DFT results

When the point defect Br_Te in Hf5Te4 in I4/m (1 in every 12 substituted) is calculated with AM05 (remark: doubtful: it includes the strain energy of another functional's geometry), the substitution energy is 0.84 eV.
When Al substituting for Ge in Sr3Ga3Ge2TaO14 in P321 (1 in 4) is calculated with HSE06 hybrid DFT, the theoretical widest gap near the Fermi level is 4.528 eV, the theoretical gap between filled and empty levels is 0.841 eV, the net spin moment of the cell is 1 μB and the largest spin moment on one atom is 0.646 μB.
When the point defect v_Zr^0 in ZrTiCu2Si4 in P4mm (32-atom supercell, elemental reference states) is calculated with r2SCAN meta-GGA, the defect formation energy is 4.70 eV.
We ran HSE06 hybrid DFT on CaZr2TeO8 in Cmmm and found that its theoretical widest gap near the Fermi level is 3.940 eV and its theoretical gap between filled and empty levels is 3.940 eV.